Simulation summary

According to DD-PBE0 on HSE06 geometries, the Ni_Si defect in 4H-carborundum (4H polytype, charge +1, spin 1/2, on the hexagonal site of Si, about Cs symmetry, nucleus: C with 3 Si at 1.89 to 1.91 Å and 1 Ni at 1.92 Å, 1.92 Å from the atom with the most spin, mean of 2 alike) has an isotropic ¹³C hyperfine coupling a of 5.01 MHz, an axial ¹³C hyperfine coupling b (A∥ = a + 2b) of 6.46 MHz and a net spin on the atom (in its Voronoi cell) of 0.029 electrons.